crystal & symmetry & case & functional & remark & result \\
\hline
Be1 Hg3 Se2 Te2 & #25 & substitutional Sb impurity at the Se site ($\mathrm{Sb_{Se}}$) (next to 4 Hg), substituted fraction x = 1/8 & PET-OMat-S (machine-learned potential) & - & substitution energy 0.96 eV \\
Fe1 Ni5 & #123 & (110) slab, slab thickness = 3.5 Å & HSE & - & theoretical VBM–CBM gap 0.00 eV \\
Co1 Mn1 Pt1 Zn1 & #216 & substitutional Au impurity at the Co site ($\mathrm{Au_{Co}}$), substituted fraction x = 1/8 & r²SCAN & - & substitution energy -0.52 eV \\
wolframite-type scandium orthotantalate & #13 & substitutional Au impurity at the Sc site ($\mathrm{Au_{Sc}}$), substituted fraction x = 1/4 & optB88-vdW & - & total spin magnetic moment of the cell 1.991 μ_B; largest atomic spin magnetic moment 0.839 μ_B \\
Al2 Au1 Ti3 & #65 & (100) slab, slab thickness = 3.9 Å & PET-MAD-S 1.6 (machine-learned potential) & - & surface energy γ 1.90 J/m² \\
Ta3B4 & Immm & Fe substituting for Ta (7-fold site), 1 in 15 & r²SCAN & - & DOS within ~0.4 eV of E$_F$ 0.247 states/eV per atom; electron spin polarization in an energy window around E$_F$ -13.68 %; total spin magnetic moment of the cell 3.22 μ_B; largest atomic spin magnetic moment 2.809 μ_B \\
MgCdSSe & Pm & Cl substituting for S (next to 3 Cd and 1 Mg), 1 in 8 & PET-OMAD-S (machine-learned potential) & - & substitution energy 0.13 eV \\
rock-salt scandium monoselenide & #225 & - & optB88-vdW & - & DOS within ~0.4 eV of E$_F$ 0.679 states/eV per atom \\
Ca1 La2 Pt2 & #127 & (100) slab, slab thickness = 7.9 Å & r2SCAN+SOC & - & electron work function 2.68 eV \\
Br1 Cl3 Li8 O2 & #38 & - & LDA & - & volume 12.7 Å^3/atom \\
Ru7 Ta3 Ti2 & #164 & - & GGA-PBEsol & - & DOS within ~0.4 eV of E$_F$ 1.111 states/eV per atom \\
Ba1 La1 N1 O1 & #26 & neutral Ba vacancy ($\mathrm{V_{Ba}}$), 32-site supercell, all Δμ = 0 relative to the elemental phases & r2SCAN+D3(BJ)-ATM & doubtful: it relaxed to a cell whose proportions differ from the given one's by over 8% & defect formation energy 5.18 eV \\